Calculated properties

Q: What does r2SCAN give for As replacing S (AsS) (site 2 of 3) in ordered CdS0.5Te0.5 [#156] (1 in every 9 substituted)?
A: The unit-cell parameter a is 4.389 angstrom, the c-axis length is 21.70 angstrom, the mean dopant–neighbour distance over the 4 closest atoms is 2.597 angstrom and the relative change in mean atomic volume is -0.047 %.

Task: estimate the r2SCAN result for Al replacing Ge (AlGe) (site 1 of 2) in ordered Y4Ge2.5Sn0.5 [#82] (doped with 20% aluminum).
Answer: unit-cell parameter a 9.000 angstrom, c-axis length 8.911 angstrom, mean dopant–neighbour distance over the 8 closest atoms 3.128 angstrom and relative change in mean atomic volume 1.423 %

Q: What does PBEsol give for Co10NiCu [P3m1]?
A: The unit-cell parameter a is 2.457 angstrom and the c-axis length is 23.98 angstrom.

Task: estimate the r2SCAN result for N replacing C (NC) in Pb2CGe [#160] (doped with 25% nitrogen).
Answer: unit-cell parameter a 4.114 angstrom, c-axis length 20.77 angstrom, mean dopant–neighbour distance over the 4 closest atoms 2.420 angstrom and relative change in mean atomic volume 0.659 %

Q: What does r2SCAN give for MnPd6In [P4/mmm]?
A: The unit-cell parameter a is 3.944 angstrom and the c-axis length is 7.920 angstrom.

Q: What does r2SCAN give for Si replacing P (SiP) in NiAs-type AlP [#194] (doped with 2.78% silicon)?
A: The unit-cell parameter a is 3.592 angstrom, the c-axis length is 5.744 angstrom, the mean dopant–neighbour distance over the 6 closest atoms is 2.577 angstrom and the relative change in mean atomic volume is 0.377 %.

Q: What does r2SCAN give for Re replacing W (ReW) in WRh3 [#194] (doped with 25% rhenium)?
A: The unit-cell parameter a is 5.457 angstrom, the c-axis length is 4.339 angstrom, the mean dopant–neighbour distance over the 12 closest atoms is 2.700 angstrom and the relative change in mean atomic volume is -0.361 %.

Task: estimate the r2SCAN result for a sheet of HfSSe.
Answer: unit-cell parameter a 3.711 angstrom, b 6.419 angstrom and geometric thickness (center to center of the outermost atoms) 3.192 angstrom

Task: estimate the r2SCAN result for Ga replacing Zn (GaZn) in ordered Mg2.5Zn0.5Ag [#55] (1 in every 4 substituted).
Answer: unit-cell parameter a 5.871 angstrom, b 11.18 angstrom, c-axis length 4.611 angstrom, mean dopant–neighbour distance over the 8 closest atoms 2.829 angstrom and relative change in mean atomic volume 0.343 %

Task: estimate the HSE06 result for N replacing O (NO) in BaB2PbO6 [#148] (1 in every 24 substituted).
Answer: unit-cell parameter a 5.096 angstrom, c-axis length 18.26 angstrom, average distance from the dopant atom to the nearest neighboring atom 1.452 angstrom and relative change in mean atomic volume 0.585 %

Q: What does r2SCAN+D3(BJ) give for Ti replacing Zr (TiZr) in ordered ZrBr2.5Cl0.5 [#38] (1 in every 8 substituted)?
A: The unit-cell parameter a is 6.207 angstrom, the b is 11.69 angstrom, the c-axis length is 6.650 angstrom, the mean dopant–neighbour distance over the 6 closest atoms is 2.628 angstrom and the relative change in mean atomic volume is -0.971 %.

Q: What does r2SCAN give for Ag7Sn [#225]?
A: The unit-cell parameter a is 8.317 angstrom.

Task: estimate the r2SCAN result for Ag replacing Hg (AgHg) (site 2 of 3) in Hg3Zn3S4Se2 [#8] (1 in every 9 substituted).
Answer: unit-cell parameter a 15.02 angstrom, b 3.981 angstrom, c-axis length 9.768 angstrom, mean dopant–neighbour distance over the 4 closest atoms 2.536 angstrom and relative change in mean atomic volume -0.827 %

Task: estimate the r2SCAN result for NbNi2Al5 [#12].
Answer: unit-cell parameter a 5.584 angstrom, b 5.582 angstrom and c-axis length 7.613 angstrom

Q: What does r2SCAN+D3(BJ) give for Au replacing Ta (AuTa) (site 1 of 2) in 4Hb-TaSe2 [#194] (doped with 25% gold)?
A: The unit-cell parameter a is 3.506 angstrom, the c-axis length is 25.13 angstrom, the mean dopant–neighbour distance over the 6 closest atoms is 2.560 angstrom and the relative change in mean atomic volume is 1.927 %.

Q: What does r2SCAN give for B replacing N (BN) (next to 3 Mo and 3 Zr) in ZrMoN2 [#62] (1 in every 16 substituted)?
A: The unit-cell parameter a is 5.542 angstrom, the b is 3.075 angstrom, the c-axis length is 10.44 angstrom, the mean dopant–neighbour distance over the 6 closest atoms is 2.249 angstrom and the relative change in mean atomic volume is 0.963 %.

Task: estimate the r2SCAN result for Bi replacing As (BiAs) (site 2 of 2) in In7P2As2Sb3 [#8] (1 in every 6 substituted).
Answer: unit-cell parameter a 7.683 angstrom, b 4.432 angstrom, c-axis length 25.56 angstrom, mean dopant–neighbour distance over the 4 closest atoms 2.867 angstrom and relative change in mean atomic volume 1.369 %

Q: What does PBEsol give for a (110) film of CuAl5 (~9 Å thick ({111} of the parent cubic lattice))?
A: The unit-cell parameter a is 4.765 angstrom, the b is 8.538 angstrom, the mean NN distance is 2.684 angstrom and the geometric thickness (center to center of the outermost atoms) is 6.783 angstrom.

Task: estimate the r2SCAN result for Zn replacing Ga (ZnGa) in Ca5Ga2Al [#69] (1 in every 8 substituted).
Answer: unit-cell parameter a 11.32 angstrom, b 11.34 angstrom, c-axis length 14.88 angstrom, average distance from the dopant atom to the nearest neighboring atom 2.462 angstrom and relative change in mean atomic volume -0.071 %

Q: What does PBEsol give for BaYCuSe3 [#11]?
A: The unit-cell parameter a is 8.697 angstrom, the b is 4.097 angstrom, the c-axis length is 9.097 angstrom, the density is 5.602 g/cm³, the mean NN distance is 2.709 angstrom and the angle β between the conventional lattice vectors a and c is 105.6 °.

Q: What does r2SCAN give for PtAgCu3 [#107]?
A: The unit-cell parameter a is 2.783 angstrom and the c-axis length is 17.27 angstrom.

Task: estimate the HSE06 result for In2GaAl3Sb6 [Pmm2].
Answer: unit-cell parameter a 4.445 angstrom, b 13.34 angstrom and c-axis length 6.286 angstrom

Q: What does r2SCAN+D3(BJ) give for C replacing In (CIn) in beta-InSe [#194] (1 in every 16 substituted)?
A: The unit-cell parameter a is 3.993 angstrom, the c-axis length is 16.78 angstrom, the mean dopant–neighbour distance over the 4 closest atoms is 2.146 angstrom and the relative change in mean atomic volume is -2.844 %.

Q: What does r2SCAN give for Li substituting for Pd in CaPdAgZn [R3m] (1 in 8)?
A: The unit-cell parameter a is 4.444 angstrom, the c-axis length is 14.60 angstrom, the mean dopant–neighbour distance over the 10 closest atoms is 2.925 angstrom and the relative change in mean atomic volume is 0.365 %.

Task: estimate the r2SCAN result for Pd4Au3In2 [#12].
Answer: unit-cell parameter a 8.488 angstrom, b 4.228 angstrom and c-axis length 8.577 angstrom

Q: What does r2SCAN+D3(BJ) give for Zr replacing Ti (ZrTi) in TiCl2 [#42] (1 in every 12 substituted)?
A: The unit-cell parameter a is 3.264 angstrom, the b is 12.61 angstrom, the c-axis length is 5.634 angstrom, the mean dopant–neighbour distance over the 6 closest atoms is 2.539 angstrom and the relative change in mean atomic volume is 1.179 %.

Q: What does r2SCAN give for CsNaPb2Br6 [#146]?
A: The unit-cell parameter a is 7.953 angstrom and the c-axis length is 20.88 angstrom.

Q: What does r2SCAN give for Ti3PtC2 [#194]?
A: The unit-cell parameter a is 3.037 angstrom and the c-axis length is 18.23 angstrom.

Q: What does r2SCAN give for Mn2PtCu [#22] (remark: not the ground state)?
A: The unit-cell parameter a is 5.384 angstrom, the b is 5.384 angstrom, the c-axis length is 7.824 angstrom, the density is 10.79 g/cm³, the mean NN distance is 2.692 angstrom and the average distance between Cu and its 12 nearest neighbours is 2.717 angstrom.

Q: What does r2SCAN give for Hf replacing Nb (HfNb) in cubic Laves phase NbCo2 (1 in every 8 substituted) (remark: doubtful: the cells may be in different spin or electronic states, so their differences needn't come from the stated change)?
A: The unit-cell parameter a is 6.785 angstrom, the mean dopant–neighbour distance over the 16 closest atoms is 2.861 angstrom and the relative change in mean atomic volume is 5.267 %.

Task: estimate the PBEsol result for a sheet of ordered MoSe1.6Te0.4.
Answer: unit-cell parameter a 3.312 angstrom, b 28.61 angstrom and geometric thickness (center to center of the outermost atoms) 3.843 angstrom

Q: What does r2SCAN give for Sn replacing Al (SnAl) in zinc-blende AlAs (1 in every 27 substituted)?
A: The unit-cell parameter a is 5.692 angstrom, the mean dopant–neighbour distance over the 4 closest atoms is 2.617 angstrom and the relative change in mean atomic volume is 0.710 %.